Calculated properties

According to PBEsol on HSE06 geometries, Hf on Y's site next to N on O's site in cubic Y2O3 in Ia-3 (charge -1, spin 1/2, on the Y site with 6 O at a mean 2.28 Å, about C1 symmetry, nucleus: Hf with 1 N at 2.03 Å and 5 O at 2.09 to 2.35 Å, part of the defect, 3.58 Å from the atom with the most spin) (remark: hardly checked against measurements for such a metal; the isotropic part lacks core polarization) has an isotropic component of the ¹⁷⁷Hf hyperfine tensor of 15.6 MHz and a ¹⁷⁷Hf anisotropic hyperfine parameter b (A∥ = a + 2b) of -0.11 MHz.
According to optB88-vdW on rev-vdW-DF2 geometries, an ordered monolayer of the thiol C6H6S (R-SH → RS* + H*, R = phenyl, H* on a surface anion) on bare rutile SnO2(110) (remark: this kind of calculation missed its lab check; sensitive to the slab's thickness) has a most stable coverage by energy per molecule (among 2.33, 3.11 and 4.66) of 2.33 molecules/nm².
At the r2SCAN ΔSCF on r2SCAN+rVV10 geometries level, a surface Ta atom (bonded to 10 Ta, and to 2 F of the adsorbate; 0.3 Å above the adsorbate-free surface's top heavy atom; one of 2 alike) beside reacted MoF6 (split into F4Mo (on Ta) and 2 × F (on Ta)) on clean Ta(110) (θ = 0.81 nm⁻²) (remark: its lab check passed, but had no case like this; other products may be lower) shows a BE(Ta 4f7/2) relative to the Fermi edge with single-line experimental calibration of 22.78 eV, a tantalum 4f7/2 core-electron binding energy shift (ΔCEBE) from the same level in the substrate of 1.22 eV, an initial-state part of BE(Ta 4f7/2) − BE(substrate Ta 4f7/2) of 1.30 eV and a core-hole screening contribution to the Ta 4f7/2 BE shift relative to the substrate signal of -0.08 eV.
At the PBEsol ΔSCF on r2SCAN+rVV10 geometries level, a Cl atom (bonded to Ta; Cl-Ta 2.24 Å) of intact adsorbed TaCl5 on β-Si3N4(0001) with 6.0 F and 6.0 NH per nm² (coverage 0.67 per nm²) (remark: its lab check passed, but had no case like this) shows a Cl 2p3/2 binding energy (referenced to the vacuum level of the adsorbate-free surface, calibrated to one measured line) of 205.49 eV.